[r2SCAN] AsB5N2P2 (space group No. 119), under uniaxial strain of -1% in the [001] direction: frequency of the lowest Γ-point optical mode (negative values denote imaginary frequencies) = 169.2 cm⁻¹
[HSE06] AsAu2Ca2P (space group No. 156) (remark: doubtful): frequency of the lowest Γ-point optical mode (negative values denote imaginary frequencies) = 40.00 cm⁻¹
[PBEsol] PbGe (space group Imm2): frequency of the lowest Γ-point optical mode (negative values denote imaginary frequencies) = 11.09 cm⁻¹
[SevenNet-0 (machine-learned potential)] CdGe2O5 (space group C2/c): frequency of the lowest Γ-point optical mode (negative values denote imaginary frequencies) = 50.88 cm⁻¹